DFT results

Calculations on K$_2$NiCoF$_6$ (P4/mmm) with r2SCAN+U yield a largest atomic magnetic moment of 2.62 μB, a magnetization of 0.00 T and an E(lowest non-FM order) − E(FM) of -62 meV per magnetic atom. With r2SCAN, we obtain for GdHg$_4$Cd$_3$ (Im$\bar{3}$m) a net magnetization of 0.99 μB per atom. With r2SCAN+rVV10, we obtain for PrAuBi$_2$ (P4/nmm) (remark: 4f moments left out) a net magnetization of 0.00 μB per atom. Calculations on Ac$_6$PtI$_{10}$ (P$\bar{1}$) with r2SCAN+rVV10 yield an average volume per atom of 45.6 Å³ per atom.